1. SrCaPt [F4̄3m, cubic], neutral strontium-on-calcium antisite, 48-site supercell, all Δμ = 0 relative to the elemental phases: DFT (PBEsol) formation energy 0.07 eV